DFT results

With r2SCAN meta-GGA, we obtain for Ba6Lu4O10(O2)3 (P-1) a formation energy of -2.82 eV per atom.

Calculations on tetragonal Ba3Os5O15 (P4/mbm, No. 127) with GGA-PBEsol yield a formation energy of -1.63 eV per atom.